Formula  Space group  Theory  Remark  Energy relative to the Pm-3n structure [meV/atom]
MgNb3  Fm-3m  PET-OMAD-S (machine-learned potential)  -  1.160
Cr3Pt  P6_3/mmc  AM05  doubtful: it includes the strain energy of another functional's geometry  16.76